{"formula": "Ni3PdCu", "sg": "Cmcm", "xc": "MACE-MPA-0 (machine-learned potential)", "formation energy per atom [eV/atom]": 0.04}
{"formula": "TiMoSeTe3", "sg": "C2/m", "xc": "LDA", "remark": "doubtful: it includes the strain energy of another functional's geometry", "formation energy per atom [eV/atom]": -0.50}